DFT-HSE06 predicts that rhombohedral Li7TaO6 (lithium tantalum oxide) (#146) has a calculated E_gap of 6.06 eV.